{"compound": "Rb3CsH4", "space_group": "Pm-3m", "method": "SCAN", "remark": "doubtful: it includes the strain energy of another functional's geometry", "alloy formation enthalpy from the Fm-3m parent compounds RbH and CsH [meV per atom]": 10.87}